{"formula": "SiSbTe3", "sg": "P1", "xc": "r2SCAN+rVV10", "density of states within about 0.4 eV of the Fermi level [states/eV per atom]": 0.354, "energy relative to the Cm order with 33% unlike pairs [meV/atom]": -4.840}
{"formula": "hexagonal Ni6MgAs4", "sg": "P-6m2, #187", "xc": "GGA-PBEsol", "formation energy [eV per atom]": -0.35}
{"formula": "B2 MgLa", "sg": "Pm-3m", "xc": "LDA", "density of states within about 0.2 eV of the Fermi level [states/eV per atom]": 0.944, "mean Fermi velocity [10⁵ m/s]": 3.986, "shear modulus (Hill average) [GPa]": 21.30, "Young's modulus (Hill average) [GPa]": 54.19, "elastic constant C11 [GPa]": 50.03, "elastic constant C12 [GPa]": 34.35}
{"formula": "monoclinic GaRuFe", "sg": "Cm, #8", "xc": "GGA-PBEsol", "remark": "not the ground state", "volume [Å³ per atom]": 12.6}
{"formula": "orthorhombic C2H6Cl5SeTa", "sg": "Cmc21, #36", "xc": "HSE06+D3(BJ)", "calculated smallest direct gap [eV]": 3.246}
{"formula": "monoclinic GaInCd2Ag2", "sg": "Pm, #6", "case": "(001) in-plane biaxial strain of +3.6%", "xc": "HSE06", "remark": "doubtful: it relaxed to a cell whose proportions differ from the given one's by over 8%", "volume [Å³ per atom]": 21.4}
{"formula": "monoclinic C2H12Ga2N2", "sg": "P21/c, #14", "xc": "HSE06+D3", "calculated smallest direct gap [eV]": 6.118}
{"formula": "orthorhombic YbLiTe2", "sg": "Imma, #74", "xc": "r²SCAN", "electron effective mass [electron masses]": 0.33}
{"formula": "BeCdZnSe3", "sg": "Imm2", "case": "-1.2% uniaxial strain along [010]", "xc": "HSE06", "longest distance from Be to its first shell of neighbours [Å]": 2.294, "mean transverse strain [%]": 0.324}
{"formula": "hexagonal Cu4PdSr", "sg": "P-6m2, #187", "xc": "r²SCAN", "remark": "doubtful: the k-mesh, or the interpolation on it, may be too coarse", "density of states within about 0.2 eV of the Fermi level [states/eV per atom]": 0.282}
{"formula": "Na2SiMoN4", "sg": "I-4", "xc": "PBEsol+DMFT", "largest lasting moment of a d shell in the paramagnet [μB]": 0.000, "largest instantaneous moment of a d shell [μB]": 1.652}
{"formula": "Sc3Ni2Hg", "sg": "P4/mmm", "xc": "PET-OMat-S (machine-learned potential)", "remark": "without LO-TO splitting", "highest zone-center phonon [cm⁻¹]": 253}
{"formula": "Rb2Ga2As2O", "sg": "C2/m", "xc": "revM11", "calculated smallest direct gap [eV]": 6.099, "median energy of the optical transitions [eV]": 9.941}
{"formula": "tetragonal ZnCuCaGe2", "sg": "I-4m2, #119", "xc": "HSE12", "density of states within about 0.2 eV of the Fermi level [states/eV per atom]": 0.149, "shear modulus (Hill average) [GPa]": 49.13, "Young's modulus (Hill average) [GPa]": 120.7, "elastic constant C11 [GPa]": 140.0, "elastic constant C12 [GPa]": 29.14, "elastic constant C13 [GPa]": 44.77}
{"formula": "Sc2S2Te", "sg": "Immm", "case": "+1.5% biaxial strain in the (001) plane", "xc": "PET-MAD-S 1.6 (machine-learned potential)", "energy relative to the unstrained cell [meV/atom]": 4.967, "mean in-plane stress, positive in tension [GPa]": 2.083}
{"formula": "WCd12", "sg": "Im-3", "xc": "MACE-MPA-0 (machine-learned potential)", "remark": "without LO-TO splitting", "highest zone-center phonon [cm⁻¹]": 129}